* ScSb (space group P63/mmc), started as NiAs type: HSE06 bulk modulus K 71 GPa [measured: ScSb (Fm-3m): bulk modulus 58 GPa]
* Ge2CuS3 (space group P-3m1): PET-OMAD-S (machine-learned potential) bulk modulus K 87 GPa
* ErRu2GaC (space group Cmcm): PET-OMat-S (machine-learned potential) bulk modulus K 152 GPa
* Ba6Mn2N6O (space group R-3): PBEsol bulk modulus K 59 GPa
* V2Mn3CoGe2 (space group R3m): MACE-MPA-0 (machine-learned potential) bulk modulus K 192 GPa
* Ag5Cu2Au (space group P1): MACE-MPA-0 (machine-learned potential) bulk modulus K 94 GPa
* InGaCl6 (space group C2), on the lattice of InAlCl6: PET-OMat-S+D3(BJ) (machine-learned potential) bulk modulus K 19 GPa
* HfRuGe (space group P-6m2): HSE06 bulk modulus K 192 GPa